Computed values

Q: What does PET-OMAD-S (machine-learned potential) give for cubic Ca₂PtAu (space group Fm-3m, no. 225)?
A: The modulus of rigidity (Hill average) is 26.33 GPa, the Young's modulus (Voigt–Reuss–Hill average) is 69.54 GPa, the elastic stiffness constant C11 is 89.58 GPa, the elastic stiffness constant C12 is 52.13 GPa, the elastic stiffness constant C44 is 33.08 GPa and the Poisson's ratio (Hill) is 0.321.

Q: What does LDA give for tetragonal Fe₂AlSi (space group P4/mmm, no. 123)?
A: The electronic density of states near the Fermi level (within about 0.4 eV) is 0.833 states/eV per atom.

Task: estimate the PBEsol result for rhombohedral NaGaIn₂F₆ (space group R-3m, no. 166).
Answer: conduction-band effective mass 0.46 mₑ

Task: estimate the r2SCAN+D3(BJ) result for monoclinic Ga₂Se₂S (space group Cm, no. 8) (under biaxial strain of -3% in the (100) plane).
Answer: cell parameter a 19.62 Å, b-axis length 3.640 Å, cell parameter along the c axis 5.964 Å, ρ 5.137 g/cm³, average nearest-neighbor distance 2.351 Å and shortest S–neighbor distance in the first coordination shell 2.263 Å

Task: estimate the MACE-MPA-0 (machine-learned potential) result for tetragonal Sc₂ZrGaO (space group P4/mmm, no. 123).
Answer: elastic stiffness constant C44 56.77 GPa, Poisson's ratio (Hill) 0.270, longitudinal acoustic velocity (polycrystalline average) 6.062 km/s, polycrystalline shear wave velocity 3.405 km/s and Debye characteristic temperature from elastic data 438.5 K

Q: What does r2SCAN+rVV10 give for orthorhombic Sc₂Ni₂Pb (space group Immm, no. 71)?
A: The enthalpy of formation is -0.4 eV atom⁻¹.

Task: estimate the EAM (force field) result for tetragonal FePt₂Ni (space group P4/mmm, no. 123) (under biaxial strain of +1% in the (001) plane).
Answer: strain-induced change in total energy 0.851 meV/atom and average in-plane stress (tensile positive) 1.019 GPa

Task: estimate the GAM result for orthorhombic ordered Mg₀.₂Hg₀.₈Se₀.₂Te₀.₈ (space group Imm2, no. 44) (at a pressure of 4 GPa) (remark: without LO-TO splitting).
Answer: highest phonon wavenumber at q = 0 (without LO–TO splitting) 270 cm-1

Task: estimate the LDA result for rhombohedral CsKSe (space group R-3m, no. 166).
Answer: enthalpy of formation -1.1 eV atom⁻¹

Q: What does HSE06 give for tetragonal Ag₄SnBi (space group P4/mmm, no. 123)?
A: The enthalpy of formation is 0.1 eV atom⁻¹.

Q: What does TM give for trigonal CsKLiInCl₆ (space group P3m1, no. 156)?
A: The conduction-band effective mass is 0.63 mₑ.

Q: What does TASK give for monoclinic Li₂CdSnTe₃Se (space group Cm, no. 8)?
A: The conduction-band effective mass is 0.32 mₑ.